Calculated properties

low-density a-InGaZnO4 (ρ = 5.53 g/cm³), O atom (bonded to 3 In at 2.06 to 2.10 Å), quenched sample no. 4, free of defects by DFT (r2SCAN) (remark: such values missed their lab check; a learned potential made the glass) => ¹⁷O C_Q 3.77 MHz, electric field gradient asymmetry parameter 0.60